First-principles data

Task: estimate the SOGGA result for the neutral Zn_V defect in tetragonal V2Ir3Zn intermetallic (P4/mmm) (relative to the pure elements, supercell of 24 atoms) (remark: doubtful: it includes the strain energy of another functional's geometry).
Answer: formation energy 0.75 eV

Task: estimate the r2SCAN+D3(BJ)-ATM result for the (0001) surface plane of hexagonal Mg2PdAl intermetallic (P63/mmc) (8.6 Å thick).
Answer: work function 2.98 eV

Q: What does PBEsol give for tetragonal Zr2TiCu intermetallic (P4/mmm)?
A: The elastic Debye temperature is 332.7 K.

Task: estimate the PBEsol result for the Cr_Si defect in thortveitite-type scandium disilicate (1 in every 8 substituted).
Answer: net spin moment of the cell 2 μB

Task: estimate the r2SCAN result for monoclinic Pb2Cd2Sn4Te7S (Cm) (remark: doubtful: it includes the strain energy of another functional's geometry).
Answer: formation energy -0.35 eV per atom

Task: estimate the HSE06 result for the (10-10) surface of TaV2 (P63/mmc) (8.7 Å film).
Answer: work function 4.02 eV

Q: What does BEEF-vdW give for the Mn_Ag defect in rhombohedral Na2AgSbCl6 (R3) (1 in every 4 substituted)?
A: The net spin moment of the cell is 4 μB and the largest spin moment on one atom is 4.236 μB.

Q: What does r2SCAN+D3(BJ)-ATM give for the Au_Nb defect (site 1 of 2) in triclinic bismuth niobate (1 in every 4 substituted)?
A: The substitution energy is 11.35 eV.